Calculated properties

## the gas-phase reaction HfF4(py) → HfF4 + pyridine, py: pyridine
CCSD(T)//PBE0-D3(BJ) results
remark: not checked against measurements
enthalpy of bond dissociation at 298 K: 110.1 kJ/mol